Computed values

Crystal & Case & Functional & Remark & Isotropic component of the aluminum-27 hyperfine interaction [MHz] & ²⁷Al anisotropic hyperfine constant b (A∥ = a + 2b) [MHz] \\
\hline
wurtzite aluminum nitride & Li incorporated on the Al sublattice adjacent to H in an interstitial position (Li_Al–Hᵢ), charge +1, spin 1, about Cs symmetry, nucleus: Al with 4 N at 1.87 to 1.90 Å, 1.9 Å from the atom with the most spin, mean of 4 alike & PBEsol on HSE06 geometries & the ground state is unsure; the isotropic part lacks core polarization & -10.6 & 0.45 \\